Calculated properties

We ran HSE06 ΔSCF on r2SCAN geometries on Ge incorporated on the Al sublattice paired with Hf incorporated on the Al sublattice in α-aluminum oxide (charge -2, atom: Ge with 3 O at 2.04 Å and 1 Al at 2.46 Å, part of the defect) (remark: such values missed their lab check) and found that its core-level Ge 2p binding-energy shift (relative to Ge on Al's site at charge +1) is -5.06 eV.
When a Ge atom (bonded to 1 H at 1.62 Å and 3 Ge at 2.44 Å; bonded to the added H; 3.9 Å into the Ge from the interface) at interstitial H (charge -1; 5.0 Å into the Ge from the interface) in a stack of GeO2-on-germanium system with (001) substrate orientation is calculated with HSE06 ΔSCF (remark: atoms' shifts narrowly missed their lab check; one small model of the interface), the core-level Ge 2p binding-energy shift (relative to the same atom without the defect) is -0.55 eV.
When a substitutional Ge dopant paired with a substitutional O dopant in diamond (carbon) (charge +2, atom: Ge with 3 C at 1.76 Å and 1 O at 1.82 Å, part of the defect) is calculated with HSE06 ΔSCF on r2SCAN geometries (remark: such values missed their lab check; one k-point can split like atoms by about 0.3 eV), the core-level Ge 2p binding-energy shift (relative to Ge on C's site at charge 0) is 3.09 eV.
We ran HSE06 ΔSCF on r2SCAN geometries on a substitutional In dopant paired with a substitutional Sb dopant in diamond-cubic germanium [Fd-3m] (at the measured lattice, charge 0, atom: Ge with 3 Ge at 2.42 to 2.43 Å and 1 In at 2.54 Å, 2.5 Å from the defect) (remark: such values missed their lab check; one k-point can split like atoms by about 0.3 eV) and found that its core-level Ge 2p binding-energy shift (relative to the perfect crystal) is -0.39 eV.
We ran r2SCAN ΔSCF on HSE06 geometries on a Ge atom (bonded to 3 Si at 2.37 to 2.40 Å and 1 Ge at 2.44 Å; 3.9 Å from the defect's centre; 4.9 Å into the Si0.5Ge0.5 from the interface) at a Ge vacancy (charge 0; 2.1 Å into the Si0.5Ge0.5 from the interface) in a stack of epi-Si0.5Ge0.5 on (001) Si with no strain relaxation (remark: atoms' shifts narrowly missed their lab check; one small model of the interface) and found that its core-level Ge 2p binding-energy shift (relative to the same atom without the defect) is -0.11 eV.
We ran HSE06 ΔSCF on r2SCAN geometries on Pt incorporated on the Si sublattice in zinc-blende Si0.5Ge0.5 [F-43m] (an ordered alloy, charge -2, atom: Ge with 3 Si at 2.35 to 2.40 Å and 1 Pt at 2.38 Å, 2.4 Å from the defect) (remark: such values missed their lab check; metastable, as the same atoms form a lower defect; the ground state's spin is unsure; one k-point can split like atoms by about 0.3 eV) and found that its core-level Ge 2p binding-energy shift (relative to the perfect crystal) is -1.17 eV.